Calculated properties

compound  space group  system  functional  remark  result
a-GaZnO (Ga:Zn = 5:1)  -  Ga atom (neighbours O at 1.84, 1.87 and 1.88 Å; H at 1.52 Å; nearest metal Zn at 2.94 Å; 1.52 Å from the defect) at an O vacancy holding one H (charge -1; as H on metal; the missing O was bonded to 3 Ga; nearest metals Ga at 1.5 Å, Ga at 1.7 Å, Ga at 2.1 Å, Ga at 3.2 Å and Ga at 3.4 Å)  r2SCAN ΔSCF  not checked against measurements; a learned potential made the glass; metals trap two of the electrons, and in HSE06 such forms are almost never as stable as charge +1; without the cell's charged background, about 0.2 eV higher per unit of positive charge  core-level Ga 2p binding-energy shift (relative to its element's mean in the defect-free film) -0.64 eV
MgCu2-type SrAl2  Fd-3m  r2SCAN structure  PBEsol + Boltzmann transport with a constant mean free path  not checked against measurements  transverse orbital magnetoresistance Δρ/ρ (averaged over three axes, with field times mean free path at 100 T nm) 1.4 %; transverse orbital magnetoresistance Δρ/ρ (averaged over three axes, with field times mean free path at 1000 T nm) 45 %; longitudinal orbital magnetoresistance Δρ/ρ (averaged over three axes, with field times mean free path at 100 T nm) 0.54 %; longitudinal orbital magnetoresistance Δρ/ρ (averaged over three axes, with field times mean free path at 1000 T nm) 11 %
aqueous oxidation of the Si-Si bond of Si(OSiH3)(SiH3)2-SiH3 (a cluster model of silicon under its native oxide) by HO2⁻  -  3 further explicit waters, etchant at 1 mol/L, multistep oxidation  PBE0-D3(BJ)/SMD//B3LYP-D4  this method missed its lab check  Gibbs energy of the reactant complex relative to the separated reactants (25 °C) 23.3 kJ/mol; Gibbs energy of the first intermediate relative to the separated reactants (with the bond whole, 25 °C) 18.0 kJ/mol; Gibbs energy of the second transition state relative to the separated reactants (Si-O forms and Si-O breaks, 25 °C) 27.0 kJ/mol; Gibbs energy of the second intermediate relative to the separated reactants (adduct, 25 °C) 6.0 kJ/mol; Gibbs energy of the third transition state relative to the separated reactants (Si-O forms, Si-Si breaks and O-O breaks, 25 °C) 12.2 kJ/mol; Gibbs energy of the product complex relative to the separated reactants (25 °C) -500.3 kJ/mol
gas-phase reaction SeH(NiPr2) → Se + HNiPr2  -  -  ωB97M-V//PBE0-D3(BJ)  not checked against measurements  reaction enthalpy at 298 K 107.8 kJ/mol; Gibbs energy of reaction at 298 K and 1 bar 67 kJ/mol; Gibbs energy of reaction at 500 K and 1 bar 40 kJ/mol; Gibbs energy of reaction at 700 K and 1 bar 12 kJ/mol
Si(100)(2×1)-H (one H atop each dimer atom) with 6.8 Br per nm² substituted for H  -  removal of one surface atom as SiBr4(g), 1.18 nm² cell  rev-vdW-DF2//r2SCAN+rVV10  not checked against measurements; an upper bound  removal energy (at the easiest site found, with any ligands taken from the surface) 5.65 eV
Σ31 (651)[-111] symmetric tilt grain boundary in CsCl-type IrAl  -  -  PBEsol + SOC + Landauer transport  the same calculation in r2SCAN missed its lab check on pure metals' clean boundaries; may not be converged  specific resistance 6.47 fΩ m²; mean electron reflection probability 66.5 %; Landauer conductance per area 0.1028 ×10¹⁵ S/m²
SiMe3Cl adsorbed on bare Si0.5Ge0.5(100), with buckled dimers (p(2×2))  -  coverage 0.82 per nm², intact  ωB97M-V//r2SCAN+rVV10  the same calculation in r2SCAN+rVV10 missed its lab check; one random arrangement of the alloy; at best metastable, as a reacted form is lower in r2SCAN+rVV10  adsorption energy (negative if bound) -0.85 eV
clean C54-TiSi₂(001)  -  reaction [C4H10O3P]H* + Hf(NMe2)4 → [C4H10O3P]Hf(NMe2)3* + HNMe2 (Hf(NMe2)4 = tetrakis(dimethylamido)hafnium) at a full inhibitor layer of butylphosphonic acid (bound by BuPO3H2 → PC4H10O3* + H*; 3.8 per nm²), 1.57 nm² cell, gas at 10 Pa  transition-state theory on optB88-vdW//r2SCAN+rVV10  not checked against measurements; from a constrained structure, not a true saddle; other bonds change too; the slab has a lower form; the top may be a constrained point on the way into the layer; with estimated vibrations  log10 of the net rate per site in s⁻¹, ignoring competing reactions (150 °C) 2.5; log10 of the net rate per site in s⁻¹, ignoring competing reactions (250 °C) 0.7; log10 of the net rate per site in s⁻¹, ignoring competing reactions (350 °C) -0.5
dissociative ionization of gaseous HfCl₃ into HfCl₂ + Cl⁺ + 2 e⁻ by electron impact  -  -  r2SCAN-D4//ωB97X-D3(BJ)  not checked against measurements  thermochemical threshold energy at 0 K 18.45 eV
polar orthorhombic (Pca21) HfO2 with La on 6.25% of the cation sites and compensating vacancies on 1.56% of the O sites  -  (001) film at +3% biaxial strain, one quasi-random Hf30La2O63 cell  r2SCAN+rVV10  -  effective coordination number of La 6.5; mean bond length of La 2.415 Å; effective coordination number of Hf 6.3; mean bond length of Hf 2.135 Å; effective coordination number of O 3.1; mean bond length of O 2.142 Å
surface reaction MoH(ads) + H(ads) → Mo(ads) + H₂(ads) on Mo(111)  -  -  rev-vdW-DF2  this method missed its lab check; a lower minimum lies just before the saddle; only an estimate, as no saddle converged; the top lies below the separated reactants or products  activation barrier from the separately adsorbed reactants 0.95 eV
the reaction NbH3Cp2* → NbH2Cp2* + H* on Si-terminated NbSi2(10-12)  -  -  rev-vdW-DF2  this method puts whole depositions too far uphill  reaction energy (each species adsorbed separately) -1.08 eV
underdense amorphous InGaZnO₄ of density 4.75 g/cm³  -  O atom (bonded to 2 In, 1 Ga and 1 Zn at 1.89 to 2.19 Å), defect-free, quenched sample 3  HSE06 on r2SCAN geometries  such values missed their lab check; a learned potential made the glass  quadrupole coupling C_Q of ¹⁷O -3.09 MHz
aqueous oxidation of the Si-Si bond of SiH(SiH3)2-SiH3 (a cluster model of silicon) by H2O2 with H3O⁺  -  3 further explicit waters, etchant at 1 mol/L, its parts already together, one-step oxidation  r2SCAN-D4/SMD//B3LYP-D4  this method missed its lab check  Gibbs energy of the reactant complex relative to the separated reactants (25 °C) 25.3 kJ/mol; Gibbs energy of the transition state relative to the separated reactants (2 Si-O bonds form, Si-Si breaks, O-O breaks and 2 H transfers, 25 °C) 90.4 kJ/mol; Gibbs energy of the product complex relative to the separated reactants (25 °C) -454.5 kJ/mol
homogeneous gas-phase protolytic reaction between WOF₄ and CH₃OH producing WO(CH₃O)F₃ and HF  -  -  ωB97M-V//ωB97X-D3(BJ)  -  Eckart tunneling factor at the highest transition state (100 °C) 1; Eckart tunneling factor at the highest transition state (200 °C) 1; Eckart tunneling factor at the highest transition state (300 °C) 1; Eckart tunneling factor at the highest transition state (400 °C) 1
sublimation 1/2 Ga2(mmp)2(Me)4(s) → GaC7H17O2(g)  -  molecular crystal, space group P21/c, 2 formula units per primitive cell, hypothetical packing copied from the In analogue  r2SCAN-D4//rev-vdW-DF2  the same calculation in rev-vdW-DF2 missed its lab check on differences between like compounds  static sublimation energy (no vibrations) 127.8 kJ/mol; sublimation enthalpy at 298 K 121.5 kJ/mol
gaseous tantalum pentachloride (TaCl5)  -  Cl atom (bonded to Ta; Cl-Ta 2.32 Å; one of 2 alike), isolated molecule  r2SCAN ΔSCF on r2SCAN+rVV10 geometries  its lab check passed, but lacked some of these elements  core-level Cl 2p3/2 binding energy (from the vacuum level, calibrated to one measured line) 205.54 eV; core-level Cl 2p3/2 binding-energy shift (relative to Cl bonded to H in gaseous HCl) -1.85 eV; initial-state part of the Cl 2p3/2 shift (relative to Cl bonded to H in gaseous HCl) -0.03 eV; final-state (screening) part of the Cl 2p3/2 shift (relative to Cl bonded to H in gaseous HCl) -1.82 eV
amorphous Al2O3 with 7.2 F per nm²  -  C atom (bonded to H and 3 F) of intact adsorbed CHF3, coverage 0.90 per nm²  HSE06 ΔSCF on r2SCAN+rVV10 geometries  not checked against measurements; one small patch, and a learned potential made the glass; the surface is metastable, as it has a lower form; less sure, as electrons probably drifted into a level that the hole pulls down  core-level C 1s binding-energy shift (relative to C bonded to H and 3 F in gaseous CHF3) 0.32 eV
Si-Ge bond breaking by F⁻(aq) in SiGe modeled as a SiH(GeH₃)F-GeH₃ cluster  -  3 further explicit waters, etchant at 1 mol/L, associative path  r2SCAN-D4/SMD//B3LYP-D4  this method missed its lab check; no saddle was found, so a constrained structure stands in for it  Gibbs energy of the third transition state relative to the separated reactants (Si-O forms, 25 °C) 43.5 kJ/mol
SiGe (space group F-43m) doped with 7.3×10²⁰ cm⁻³ Pb occupying 3.12% of the Ge sublattice  -  ordered alloy, periodic array of neutral dopants, at the undoped r2SCAN lattice, site symmetry -43m  DFT (r2SCAN)  not checked against measurements  mean nearest-neighbor distance of Pb 2.572 Å; displacement of Pb from the lattice site 0.00 Å; mean nearest-neighbor distance of the replaced atom in the undoped host 2.402 Å
free-standing HfO₂ slab (parent phase: polar orthorhombic Pca21, orientation: (001), cation layers: 6)  -  polar axis c, bare, faces named by its polarization as cut  r2SCAN+rVV10  not checked against measurements; the film left that phase as it relaxed, and what it became depends on the search  mean bond length of O bound to 2 cations (at the polarization's positive face) 2.03 Å; mean Bader charge of O bound to 2 cations (at the polarization's positive face) -1.28 e; mean bond length of O bound to 3 cations (at the polarization's positive face) 2.04 Å; mean Bader charge of O bound to 3 cations (at the polarization's positive face) -1.27 e; mean bond length of O bound to 4 cations (at the polarization's positive face) 2.23 Å; mean Bader charge of O bound to 4 cations (at the polarization's positive face) -1.36 e
Al₂O₃ on the In-terminated InP(001) surface  -  In atom (bonded to 3 O at 2.06 to 2.35 Å and 2 P at 2.57 to 2.73 Å; 0.3 Å into the InP from the interface) in a stack  hybrid DFT (HSE06)  one small model of the interface  intrinsic-atomic-orbital (IAO) charge of In (ground state) 0.93 e
CF4 adsorbed on Ir(111)  -  -  rev-vdW-DF2  this method missed its lab check  adsorption energy (negative if bound) -0.16 eV; formation energy (against HF(g), CH4(g) and H2(g)) 2.35 eV
aqueous [VCl2(OH)(H2O)3]  -  octahedral, triplet  B3LYP-D4/C-PCM with no outer waters  -  O-H bond length of the most positive H 0.972 Å; zero-point energy 233.0 kJ/mol; coordination number of V 6
dissociative ionization channel Co(allyl)(g) + e⁻ → Co⁺(g) + allyl(g) + 2 e⁻  -  -  ωB97M-V//ωB97X-D3(BJ)  not checked against measurements  thermochemical threshold energy at 0 K 9.21 eV
a-SiO₂ with an OH site density of 4.1 sites/nm²  -  reaction O-H* + MoO2Br2 → O-MoO2Br* + HBr at a full inhibitor layer of acetic acid (bound by AcOH + OH* → C2H3O2* + H2O; 3.4 per nm²), 1.45 nm² cell, gas at 10 Pa  transition-state theory on r2SCAN+rVV10  not checked against measurements; one patch of a glass that a learned potential made; the slab has a lower form; with estimated vibrations  log10 of the rate constant of desorption of the gaseous product in s⁻¹ (400 °C) 12.9; log10 of the reaction probability per collision (400 °C) -9.6
Cl-for-Ni substitution at the Σ5 (210)[001] STGB of fluorite NiSi₂  -  one solute atom per 1.30 nm²  RPBE  not checked against measurements; the solute relaxes over 1 Å off that site  segregation energy from a substitutional site in bulk NiSi2 (negative if bound) (most stable site) -3.15 eV
GaN  -  fluorine–vacancy defect pair (F_N–V_Ga), charge +2, spin 3/2, about Cs symmetry, nucleus: Ga with 4 N at 1.93 to 1.94 Å, 1.93 Å from the atom with the most spin  hybrid DFT (HSE06)  a state with opposed spins is lower; the ground state is unsure; the isotropic part lacks core polarization  principal ⁶⁹Ga hyperfine value (smallest in size) -35.2 MHz; principal ⁶⁹Ga hyperfine value (middle in size) -35.5 MHz; principal ⁶⁹Ga hyperfine value (largest in size) -36.2 MHz
polar orthorhombic ZrO₂ (space group Pca2₁)  -  (111) film at +3% biaxial strain  DFT (PBEsol)  not checked against measurements  calculated band gap 3.87 eV
the aqueous conversion of [Fe(C2H5O7P2)(OH)(H2O)3]⁻ (octahedral, sextet, ligand bound by 2 phosphoryl O, protonated at alcohol O and phosphoryl O) to [Fe(C2H6O7P2)(OH)2(H2O)2]⁻ (octahedral, sextet, ligand bound by 2 phosphoryl O, protonated at alcohol O and phosphoryl O ×2)  -  balanced by liquid water; ligand, in any protonation state: 1-hydroxyethane-1,1-diphosphonate  r2SCAN-D4/SMD//B3LYP-D4 with no outer waters  not checked against measurements  standard Gibbs energy change at 25 °C 21.2 kJ/mol
Ni/1H-NbS₂ monolayer with one upper-face S monovacancy (one Ni atom, no substrate)  -  where it lands from above, in a periodic sheet of 47 atoms  rev-vdW-DF2  -  work function (on the atom's side) 5.98 eV
a-InGaO (In:Ga = 1:1)  -  O atom (bonded to 1 In and 2 Ga; 3.02 Å from the defect) at interstitial H (charge -1; as H on metal; nearest metals In at 1.7 Å, In at 2.0 Å, Ga at 3.2 Å, Ga at 3.5 Å and In at 3.5 Å)  LAK on r2SCAN geometries  such values missed their lab check; a learned potential made the glass; usually not the lowest form at this charge; includes a lasting rearrangement of the glass  quadrupole coupling C_Q of ¹⁷O 5.85 MHz